DFT results

* Al7P4As3 [R3m], neutral phosphorus vacancy defect (site 2 of 4), 42-atom host supercell, chemical potentials taken from the elemental phases: PBE+D3(BJ) (remark: doubtful: it includes the strain energy of another functional's geometry) ΔEf 4.33 eV
* MoSSe [P3m1], neutral selenium vacancy defect (site 4 of 4), 36-atom host supercell, chemical potentials taken from the elemental phases: PBE+rVV10L (remark: doubtful: it includes the strain energy of another functional's geometry) ΔEf 2.45 eV
* scandium orthoaluminate [R3c], neutral aluminum vacancy defect, 40-atom host supercell, chemical potentials taken from the elemental phases: DFT (PBE) ΔEf 11.64 eV
* Mo3ReS8 [Pmm2], neutral Mo vacancy (site 3 of 3), 24-atom cell, from the pure elements: SevenNet-l3i5 (machine-learned potential) (remark: doubtful: it includes the strain energy of another functional's geometry) ΔEf 4.79 eV